{"formula": "MgAl2GeN4", "sg": "I-42m", "case": "Mn interstitial (Mn_i)", "xc": "r2SCAN, against HSE06's band edges", "donor depth below E_c [eV]": 1.27, "acceptor transition level relative to the valence band maximum [eV]": 4.30, "deepest defect level measured from the nearest band edge [eV]": 1.97}
{"formula": "Ba3Mo2O9", "sg": "R-3c", "case": "Na interstitial (Na_i)", "xc": "r2SCAN, against HSE06's band edges", "donor depth below E_c [eV]": 0.92, "deepest defect level measured from the nearest band edge [eV]": 0.92}
{"formula": "Ti3GeO8", "sg": "C222", "case": "Al on Ge's site", "xc": "r2SCAN, against HSE06's band edges", "donor depth below E_c [eV]": 3.11, "acceptor transition level relative to the valence band maximum [eV]": 0.85, "deepest defect level measured from the nearest band edge [eV]": 0.85}
{"formula": "SnPOF7", "sg": "Pbca", "case": "Si substitutional on P (Si_P)", "xc": "r2SCAN+rVV10, against HSE06's band edges", "donor depth below E_c [eV]": 5.92, "classical carrier capture barrier ΔE_b [eV]": 0.28, "E_peak of the acceptor emission [eV]": 1.76}
{"formula": "cation-ordered wurtzite Zn3WN4", "case": "vanadium substitutional on Zn", "xc": "r2SCAN, against HSE06's band edges", "donor depth below E_c [eV]": 1.28, "acceptor transition level relative to the valence band maximum [eV]": 3.44, "deepest defect level measured from the nearest band edge [eV]": 1.43}
{"formula": "O1-NiO2", "sg": "P-3m1", "case": "Co on Ni's site", "xc": "r2SCAN+rVV10, against HSE06's band edges", "donor depth below E_c [eV]": 1.96, "acceptor transition level relative to the valence band maximum [eV]": 1.76, "deepest defect level measured from the nearest band edge [eV]": 0.73, "defect emission peak energy [eV]": 1.68, "classical carrier capture barrier ΔE_b [eV]": 9.69}
{"formula": "ZnAl2GeN4", "sg": "I-42m", "case": "Ni interstitial (Ni_i)", "xc": "r2SCAN, against HSE06's band edges", "donor depth below E_c [eV]": 1.96, "deepest defect level measured from the nearest band edge [eV]": 1.96}
{"formula": "8-manganese tetraphosphide", "case": "Fe substitutional on Mn (Fe_Mn)", "xc": "r2SCAN, against HSE06's band edges", "donor depth below E_c [eV]": 0.77, "acceptor transition level relative to the valence band maximum [eV]": 1.37, "deepest defect level measured from the nearest band edge [eV]": 0.77, "defect emission peak energy [eV]": 0.51, "classical carrier capture barrier ΔE_b [eV]": 0.18}
{"formula": "pyrite-type platinum pernitride", "case": "W substitutional on Pt (W_Pt)", "xc": "r2SCAN, against HSE06's band edges", "donor depth below E_c [eV]": 1.86, "acceptor transition level relative to the valence band maximum [eV]": 1.08, "deepest defect level measured from the nearest band edge [eV]": 1.08}
{"formula": "Mg2SeS", "sg": "P-4m2", "case": "P interstitial (P_i)", "xc": "r2SCAN, against HSE06's band edges", "donor depth below E_c [eV]": 2.11, "acceptor transition level relative to the valence band maximum [eV]": 2.50, "deepest defect level measured from the nearest band edge [eV]": 1.72}
{"formula": "orthorhombic bismuth triselenide", "sg": "Pnma", "case": "Ge substitutional on Bi (Ge_Bi)", "xc": "r2SCAN+rVV10, against HSE06's band edges", "donor depth below E_c [eV]": 0.91, "acceptor transition level relative to the valence band maximum [eV]": 0.62, "deepest defect level measured from the nearest band edge [eV]": 0.62, "defect emission peak energy [eV]": 1.09, "classical carrier capture barrier ΔE_b [eV]": 1.41}
{"formula": "Bi12SnO20", "sg": "I23", "case": "Ag interstitial (Ag_i)", "xc": "r2SCAN, against HSE06's band edges", "donor depth below E_c [eV]": 0.75, "acceptor transition level relative to the valence band maximum [eV]": 2.76, "deepest defect level measured from the nearest band edge [eV]": 0.75}
{"formula": "chalcopyrite CuInSe2", "sg": "I-42d", "case": "interstitial Ag", "xc": "a hydrogen-like model (on r2SCAN's band mass)", "remark": "a hydrogen-like estimate", "donor depth below E_c [eV]": 0.00, "deepest defect level measured from the nearest band edge [eV]": 0.00}
{"formula": "Ga3AlP4", "sg": "I-42m", "case": "Co substitutional on Al (Co_Al)", "xc": "r2SCAN, against HSE06's band edges", "donor depth below E_c [eV]": 2.04, "acceptor transition level relative to the valence band maximum [eV]": 0.66, "deepest defect level measured from the nearest band edge [eV]": 0.66}
{"formula": "CdZnSi2P4", "sg": "I-4", "case": "Ge substitutional on P (Ge_P)", "xc": "r2SCAN, against HSE06's band edges", "donor depth below E_c [eV]": 1.68, "acceptor transition level relative to the valence band maximum [eV]": 0.98, "deepest defect level measured from the nearest band edge [eV]": 0.98}
{"formula": "MgHgSi2As4", "sg": "I-4", "case": "N interstitial (N_i)", "xc": "r2SCAN, against HSE06's band edges", "donor depth below E_c [eV]": 1.14, "acceptor transition level relative to the valence band maximum [eV]": 0.69, "deepest defect level measured from the nearest band edge [eV]": 0.69}
{"formula": "CaSnTeO6", "sg": "P312", "case": "Cu interstitial (Cu_i)", "xc": "r2SCAN, against HSE06's band edges", "donor depth below E_c [eV]": 0.90, "deepest defect level measured from the nearest band edge [eV]": 2.29}
{"formula": "gamma-tungstic oxide", "case": "Nb substitutional on W (Nb_W)", "xc": "r2SCAN, against HSE06's band edges", "donor depth below E_c [eV]": 1.88, "deepest defect level measured from the nearest band edge [eV]": 1.02, "depth of the impurity acceptor level above the top of the valence band [eV]": 1.02}
{"formula": "AgIn3Sb2Te2", "sg": "P-4m2", "case": "Ni interstitial (Ni_i)", "xc": "r2SCAN+rVV10, against HSE06's band edges", "donor depth below E_c [eV]": 0.05, "deepest defect level measured from the nearest band edge [eV]": 0.05}
{"formula": "Sn3GeO8", "sg": "Immm", "case": "interstitial Se", "xc": "a hydrogen-like model (on r2SCAN's band mass)", "remark": "a hydrogen-like estimate", "donor depth below E_c [eV]": 0.02}
{"formula": "2H-silicon carbide", "case": "Rh substitutional on Si (Rh_Si)", "xc": "r2SCAN, against HSE06's band edges", "donor depth below E_c [eV]": 1.47, "acceptor transition level relative to the valence band maximum [eV]": 2.23, "deepest defect level measured from the nearest band edge [eV]": 1.47}
{"formula": "Hg2Ge2AsP3", "sg": "C2", "case": "Zn interstitial (Zn_i)", "xc": "a hydrogen-like model (on r2SCAN's band mass)", "remark": "a hydrogen-like estimate", "donor depth below E_c [eV]": 0.00, "deepest defect level measured from the nearest band edge [eV]": 0.01}
{"formula": "V2O5", "sg": "Pnma", "case": "Rh on V's site", "xc": "r2SCAN+rVV10, against HSE06's band edges", "donor depth below E_c [eV]": 2.17}
{"formula": "anatase (titania)", "case": "Li interstitial (Li_i)", "xc": "a hydrogen-like model (on r2SCAN's band mass)", "remark": "a hydrogen-like estimate", "donor depth below E_c [eV]": 0.00, "deepest defect level measured from the nearest band edge [eV]": 0.00}
{"formula": "cubic indium(III) phosphide", "sg": "F-43m", "case": "Co substitutional on In (Co_In)", "xc": "r2SCAN+rVV10, against HSE06's band edges", "donor depth below E_c [eV]": 1.38, "acceptor transition level relative to the valence band maximum [eV]": 0.19, "deepest defect level measured from the nearest band edge [eV]": 0.19}
{"formula": "BaIn2Se4", "sg": "Fddd", "case": "Mn substitutional on In (Mn_In)", "xc": "r2SCAN+rVV10, against HSE06's band edges", "donor depth below E_c [eV]": 2.24, "acceptor transition level relative to the valence band maximum [eV]": 1.00, "deepest defect level measured from the nearest band edge [eV]": 1.00}
{"formula": "In4AsP3", "sg": "P-43m", "case": "Mg interstitial (Mg_i)", "xc": "a hydrogen-like model (on r2SCAN+rVV10's band mass)", "remark": "a hydrogen-like estimate", "donor depth below E_c [eV]": 0.01, "deepest defect level measured from the nearest band edge [eV]": 0.03}
{"formula": "In3Ga5O12", "sg": "Ia-3d", "case": "F interstitial (F_i)", "xc": "r2SCAN, against HSE06's band edges", "donor depth below E_c [eV]": 1.00, "acceptor transition level relative to the valence band maximum [eV]": 2.39, "deepest defect level measured from the nearest band edge [eV]": 1.00}
{"formula": "Al2CO (aluminum monoxycarbide)", "sg": "R-3m", "case": "Mg interstitial (Mg_i)", "xc": "r2SCAN, against HSE06's band edges", "donor depth below E_c [eV]": 0.21, "deepest defect level measured from the nearest band edge [eV]": 0.78}
{"formula": "Bi4Si3O12", "sg": "I-43d", "case": "interstitial Ag", "xc": "r2SCAN, against HSE06's band edges", "donor depth below E_c [eV]": 1.52, "acceptor transition level relative to the valence band maximum [eV]": 3.81, "deepest defect level measured from the nearest band edge [eV]": 1.52}
{"formula": "BeSnAsP", "sg": "Cc", "case": "Si on As's site", "xc": "r2SCAN, against HSE06's band edges", "donor depth below E_c [eV]": 1.34, "acceptor transition level relative to the valence band maximum [eV]": 0.06, "deepest defect level measured from the nearest band edge [eV]": 0.06}
{"formula": "Mg2AsN3", "sg": "Cmc21", "case": "S interstitial (S_i)", "xc": "r2SCAN, against HSE06's band edges", "donor depth below E_c [eV]": 2.85, "acceptor transition level relative to the valence band maximum [eV]": 3.90, "deepest defect level measured from the nearest band edge [eV]": 1.25}